DFT results

crystal & space group & system & method & remark & 1D anharmonic fundamental frequency along this mode [1/cm] & anharmonic first-overtone frequency [1/cm] & ν_anh(0→1) with D replacing H [1/cm] & hydrogen-to-deuterium ratio of anharmonic vibrational wavenumbers & relative anharmonic correction to the harmonic frequency [%] \\
\hline
sphalerite-type cadmium telluride & - & H_i–V_Cd pair, charge -1, C3v symmetry, local vibrational mode: the highest of 2, mainly a stretch of Te-H & r2SCAN & - & 1965 & 3834 & 1415 & 1.389 & -4.5 \\
diamond-cubic germanium & Fd-3m, cubic & H_i–S_Ge pair, at the measured lattice, charge +1, C3v symmetry, local vibrational mode: the highest of 3, mainly a stretch of Ge-H & r2SCAN & the cell may be too small & 2024 & 3938 & 1462 & 1.384 & -4.9 \\
zinc-blende aluminum arsenide & F-43m, cubic & H_i–V_Al pair, charge 0, C3v symmetry, local vibrational mode: the highest of 2, mainly a stretch of As-H & r2SCAN & the ground state's spin is unsure & 2116 & 4126 & 1527 & 1.385 & -4.6 \\